HSEsol gives monoclinic Li2SSe3Tl2 (C2, #5) an electron effective mass m* of 0.22 m_0. PBEsol predicts that monoclinic Pb2BiNbO6 (lead bismuth niobium oxide) (C2/m, #12) has a harmonic mean of the directional hole effective masses of 0.485 m_0, a Hill shear modulus of 33.22 GPa, a Young's modulus E in the Hill approximation of 91.48 GPa, a Poisson's ratio (Hill) of 0.377 and a polycrystalline longitudinal elastic wave velocity vl of 4.298 km/s.